Simulation summary

Calculations on Na₄H₃I (No. 221) with MS2 (remark: doubtful: the cell and its end members may not have kept one structure) yield a ΔE_mix vs. Fm3̄m NaI and Fm3̄m NaH of 228.5 meV per atom.